First-principles data

r2SCAN + transition-state theory with r2SCAN vibrations predicts that cubic RhAl (Pm-3m) (0.2 at.% Al-rich) (remark: this method missed its lab check on diffusion in compounds; a lower path may exist) has a Arrhenius activation energy at 300 °C of the net-transport (not tracer) diffusivity of Al of 3.89 eV, a log10 of the net-transport (not tracer) diffusivity of Al in cm²/s at 100 °C of -54.0, a log10 of the net-transport (not tracer) diffusivity of Al in cm²/s at 300 °C of -35.6, a log10 of the net-transport (not tracer) diffusivity of Al in cm²/s at 400 °C of -30.5, a prefactor of the net-transport (not tracer) diffusivity of Al of 0.04 cm²/s and an activation volume of the net-transport (not tracer) diffusivity of Al of 1.71 atomic volumes.
transition-state theory on r2SCAN-D4//PBE0-D3(BJ) gives the gas-phase reaction SiCl3(NiPr2) → SiCl3(NHiPr) + propene (remark: not checked against measurements) a log10 of the high-pressure rate constant in s⁻¹ (200 °C) of -14.0, a log10 of the high-pressure rate constant in s⁻¹ (300 °C) of -9.1 and a log10 of the high-pressure rate constant in s⁻¹ (400 °C) of -5.7.
r2SCAN-D4//ωB97X-D3(BJ) gives the dissociative attachment of a free electron to MoH(CO)3 (gas phase, products Mo(CO)3⁻ and H) (remark: not checked against measurements) a thermochemical threshold energy at 0 K of 0.36 eV.
scalar-relativistic r2SCAN gives an isolated pair of neutral Ne and Os atoms (lowest electronic state found, spin-unrestricted) an expectation value of S² (1.2 Å apart) of 2.03, an expectation value of S² (1.3 Å apart) of 2.03, an expectation value of S² (1.4 Å apart) of 2.04, an expectation value of S² (1.5 Å apart) of 2.01, an expectation value of S² (1.6 Å apart) of 2.10 and an expectation value of S² (1.8 Å apart) of 6.02.